Calculated properties

hydroxylated MgO(111) (13.1 bridging OH/nm²) after OH → F exchange at 6.6 sites per nm², reaction OH(surface) + HF(g) → F(surface) + H2O(g), surface area of 0.92 nm² per cell by RPBE//r2SCAN+rVV10 (remark: not checked against measurements) -> mean differential reaction energy over the range from zero to this coverage -0.94 eV, avg. reaction energy, initial coverage 3.3 nm⁻², final coverage as stated -0.86 eV
hydroxylated hexagonal La2O3(0001), with 10.0 OH per nm², C atom (in C2H5Zn; bonded to 3 H and C) of the adsorbed product of the step O-H* + ZnEt2 → O-ZnEt* + C2H6, coverage 0.83 per nm² by HSE06 ΔSCF on r2SCAN+rVV10 geometries (remark: not checked against measurements; one of several forms of this termination; the surface is metastable, as it has a lower form; the product may have lower forms; a little less sure, as it converged slowly) -> C 1s chemical shift with respect to C bonded to 3 H and C in diethylzinc vapor -1.63 eV
the aqueous cleavage of the Ga-N bond of Ga(OH)2(H2O)-NH2 (a cluster model of GaN) by acid hydrolysis with H3O⁺, 3 further explicit waters, etchant at 1 mol/L, hydrolysis by ωB97M-V/SMD//B3LYP-D4 (remark: this method missed its lab check; includes the metal's uptake of water; the metal may hold too few waters) -> E_el(reactant complex) − E_el(separated reactants) -76.8 kJ mol⁻¹
O vacancy with 2 neighboring O replaced by 2 N, near the a-La2O3/a-SiO2 interface, distance from interface 1 into the amorphous La2O3: 0.5 Å by HSE (remark: one site in one model; this method missed its lab check) -> isotropic HFCC (29Si) of the atom with the largest spin population, charge state -1 -349.4 MHz
(Mg, Ge) co-doped layered hexagonal GaN with 25% Mg and 25% Ge on the cation sites, layers held flat, zero stress, one Ga24Mg12Ge12N48 special quasirandom structure (SQS) by HSE06 on r2SCAN+rVV10 geometries (remark: this method missed its lab check) -> calculated band gap E_g (counting any defect levels) 1.95 eV
P substituting for Al at the coincidence interface of Al-terminated θ-CuAl2(001) with Ti(0001), most open Al site substituted, 1 solute/1.08 nm², supercell of 3:15 surface cells, relative rotation 15°, strain in Ti 0.1% and -3.6% by r²SCAN (remark: not checked against measurements; an idealized interface, with no sites tried inside the Ti; the partner has distorted; may depend strongly on the coverage; the host has moments that may be an artifact; the interface was relaxed in a higher electronic state; the solute relaxes over 1 Å off that site) -> E_seg vs. substitutional solute in bulk CuAl2 (E_seg < 0: segregation favored) -1.44 eV
C (Fd-3m), As on C's site next to interstitial C, charge 0, spin 1/2, about Cs symmetry, nucleus: C with 4 C at 1.50 to 1.56 Å, 2.17 Å from the atom with the most spin, mean of 2 alike by PBEsol on HSE06 geometries (remark: its atoms moved far from the named sites) -> isotropic ¹³C hyperfine coupling constant 40.7 MHz, anisotropic ¹³C HFC A_aniso (A∥ = A_iso + 2A_aniso) 3.78 MHz, integrated spin magnetization in the atom's Voronoi volume 0.034 electrons
gaseous SiH2(NH2)2, name: diaminosilane by binary-encounter-Bethe (BEB) theory on Hartree-Fock orbitals with an ωB97M-V threshold (remark: this method missed its lab check) -> maximum total electron ionization cross section σ_max 8.87 Å²
an O vacancy near the interface of amorphous HfO2 on amorphous Al2O3, 0.9 Å into the amorphous Al2O3 from interface 1, at a site bonded to 2 Al + 1 Hf by HSE (remark: one site in one model; a metastable level; this method missed its lab check) -> Fermi level above the amorphous HfO2 VBM at which charge states +1 and 0 have equal formation energy 3.37 eV, depth of the (+1/0) defect level below the conduction band edge of amorphous HfO2 2.19 eV, Fermi level above the amorphous Al2O3 VBM at which charge states +1 and 0 have equal formation energy 3.48 eV, depth of the (+1/0) defect level below the conduction band edge of amorphous Al2O3 1.95 eV
GaN(0001) with an Cl to top-Ga ratio of 3:4, recoil ejection of Cl from the surface, outermost Cl atom with 1 Cl-Ga bond to the surface, recoil along the outward surface normal, 1.05 nm² cell, 0 K by r2SCAN molecular dynamics (remark: not checked against measurements; from the kinematics of one elastic head-on hit from behind, so not a sputtering threshold) -> minimum He projectile energy E_min for the threshold recoil 12.3 eV, minimum Ne projectile energy E_min for the threshold recoil 4.83 eV, minimum Ar projectile energy E_min for the threshold recoil 4.48 eV, minimum Kr projectile energy E_min for the threshold recoil 5.35 eV, minimum Xe projectile energy E_min for the threshold recoil 6.67 eV, electron energy E_e required to produce the threshold recoil in a head-on elastic collision 67.7 keV
4H-SiC (P6_3mc), Sc–Sc defect pair (Sc_Si–Sc_Si), kk configuration on Si sites, total magnetic moment 1 μ_B for q = -1 and 0 μ_B for q = -2 by HSE (remark: the pair isn't bound at some charges; such values missed their lab check) -> E(q = -1, R_eq of q = -2) − E(q = -1, R_eq of q = -1) 0.33 eV, S (q = -1, from the q = -2 geometry) 5.2, energy of the effective phonon mode at charge -1, 1D configuration coordinate for the -1/-2 transition 55 meV, E(q = -2, R_eq of q = -1) − E(q = -2, R_eq of q = -2) 0.37 eV, S (q = -2, from the q = -1 geometry) 5.7, energy of the effective phonon mode at charge -2, 1D configuration coordinate for the -1/-2 transition 58 meV
Si(100)-(2×1):H with one H bonded to each Si of every dimer, band of the bend of CH bonded to two C and Hf (the 5th highest in wavenumber of 6 such; 6 modes per cell) at the reacting site after the step Si-H* + Hf(MeCp)2Me(OMe) → Si-Hf(MeCp)2(OMe)* + CH4, in-plane cell area of 1.2 nm² by GGA-PBEsol (remark: not checked against measurements; the product may have lower forms) -> IR intensity per cell from the dynamic dipole normal to the surface 3.7 km/mol
bilayer of H-MoSeTe (Se-Mo-Te from the bottom) sliding from AbA BaB to AbA CbC stacking, site order: bottom to top, uppercase = anion by LDA (remark: not checked against measurements) -> lattice constant set equal to that of the freestanding monolayer 3.355 Å, change in the electrostatic potential step (top vacuum minus bottom vacuum) -60.5 mV, magnitude of ΔP_2D/2 on switching (out-of-plane dipole per unit area) 0.268 pC/m, E_barrier for sliding from AbA BaB 47.84 meV per unit cell, energy barrier per unit area for sliding out of AbA BaB stacking 4.908 meV/Å², energy barrier for sliding out of the AbA CbC configuration 2.39 meV per unit cell
gaseous MoCp(allyl)(CO), name: (allyl)(carbonyl)(cyclopentadienyl)molybdenum by G0W0@ωB97X-D3(BJ)//ωB97X-D3(BJ) (remark: not checked against measurements; a ground state's spin is unsure) -> negative of the energy of occupied level 19 relative to vacuum, counted from the highest, degenerate levels grouped 24.5 eV, negative of the energy of occupied level 20 relative to vacuum, counted from the highest, degenerate levels grouped 27.1 eV, negative of the energy of occupied level 21 relative to vacuum, counted from the highest, degenerate levels grouped 33.3 eV
Si2N2O (Cmc2_1), Al–Al defect pair (Al_Si–Al_Si), charge 0, C1 symmetry, local vibrational mode: the highest of 2, mainly a stretch of N-Al, in a phonon gap by r²SCAN (remark: its lab check passed, but had no case like this; a nearby empty level may soften the modes too much) -> harm. freq. 834 1/cm, mode wavenumber in the harmonic approximation (one N 1.85 Å from the defect's Al labelled as ¹⁵N rather than ¹⁴N) 816 1/cm
α-PbO2-type (TiO2)_16 cell with Mg occupying 1 and W occupying 1 of the Ti positions, minimum-energy configuration among those examined, at zero applied stress by LDA (remark: the same calculation in r2SCAN+rVV10 missed its lab check; these methods wrongly put other TiO2 phases below rutile; the α-PbO2-type cell's phonons weren't tested) -> E_rel (rutile reference) -8.9 meV per formula unit
β-Si3N4(0001) with NH2 and NH coverages of 6.0 and 6.0 nm⁻², band of the N-C stretch of CH2 bonded to C and N (mixed with the N-C stretch of CH3 bonded to N; the higher in wavenumber of 2 such; 3 modes per cell) at the reacting site after the step N-H* + Hf(NEtMe)4 → N-Hf(NEtMe)3* + HNEtMe, in-plane cell area of 1.5 nm² by GGA-PBEsol (remark: not checked against measurements; the product may have lower forms) -> IR intensity per cell from the dynamic dipole normal to the surface 11 km/mol
aqueous cleavage of the Ge-Si bond of Ge(OH)-Si at a corner of a ten-atom cage cut from silicon and capped with H, as on a (111) face, with Si elsewhere (a cluster model of SiGe) by HF, 3 further explicit waters, etchant at 1 mol/L, a second alternative to the lowest path found, direct path with no adduct by r2SCAN-D4/SMD//B3LYP-D4 (remark: this method missed its lab check; rough, as a constrained structure stands in for a saddle; ωB97M-V's barriers for Ge and SiGe are far above those from measured etch rates) -> largest free energy barrier at 25 °C measured from the reactants or any preceding minimum 149.2 kJ mol⁻¹
BiSbTe3 (P2/m), Mo on Bi's site, an ordered alloy by DD-RSH-CAM (remark: this method missed its lab check) -> stable dopant charge state q (the only one) 0.00 e
amorphous 4:1:1 indium-gallium-zinc oxide, Ga atom (bonded to 4 O; 3.37 Å from the defect) at an O vacancy (charge 0; the missing O was bonded to 4 In; nearest metals In at 2.0 Å, In at 2.1 Å, In at 2.5 Å, In at 2.7 Å and Ga at 3.4 Å) by HSE06 on r2SCAN geometries (remark: such values missed their lab check; a learned potential made the glass) -> ⁷¹Ga quadrupole coupling constant (C_Q) 12.4 MHz
O vacancy with 2 N in place of 2 O beside it near the interface of monoclinic HfO2(001) on amorphous SiO2, located in the monoclinic-phase HfO2, 0.7 Å off interface #1 by HSE (remark: one site in one model; a nearby site is lower; a lower state of another sort isn't counted; this method missed its lab check) -> thermodynamic transition level ε(+2/0) referenced to the valence band maximum of monoclinic HfO2 2.16 eV
amorphous In-Zn-O with In:Zn = 1:5, random atom, pristine by LAK ΔSCF on r2SCAN geometries (remark: not checked against measurements; a learned potential made the glass) -> site-averaged O 1s CLS (48 sites, site BE minus mean O BE in the defect-free film) -0.09 eV, O 1s BE shift vs. the defect-free film's O mean (lowest of 48 sites) -0.68 eV, maximum ΔE_B(O 1s) over 48 sites, referenced to the mean for O in the defect-free film 0.66 eV, 1σ width of the O 1s core-level shift (CLS) distribution for 48 sites 0.30 eV, ΔBE(O 1s) vs. the defect-free film's O mean, avg. of the 6 sites bonded to 2 In + 2 Zn -0.19 eV, ΔBE(O 1s) vs. the defect-free film's O mean, avg. of the 4 sites bonded to 1 In + 2 Zn -0.40 eV
gaseous RuCl2Br, name: bromodichlororuthenium by binary-encounter-Bethe (BEB) theory on G0W0 levels//ωB97X-D3(BJ) (remark: not checked against measurements) -> ionization rate constant K_iz for Maxwellian electrons at T_e = 2 eV 4.1e-16 m³/s, ionization rate constant K_iz for Maxwellian electrons at T_e = 3 eV 3.6e-15 m³/s, ionization rate constant K_iz for Maxwellian electrons at T_e = 5 eV 2.4e-14 m³/s, ionization rate constant K_iz for Maxwellian electrons at T_e = 10 eV 1.2e-13 m³/s
C-type Y2O3, Si–Zr defect pair (Si_Y–Zr_Y), charge +1, spin 1/2, on the Y site with 6 O at a mean 2.28 Å and the Y site with 6 O at a mean 2.28 Å, about C1 symmetry, nucleus: Si with 4 O at 1.66 to 1.69 Å, part of the defect, 3.84 Å from the atom with the most spin by DD-PBE0 on HSE06 geometries (remark: this charge is never the stable one; the isotropic part lacks core polarization) -> Si-29 contact hyperfine constant -21.4 MHz, anisotropic ²⁹Si hyperfine constant b (A∥ = a + 2b) -0.89 MHz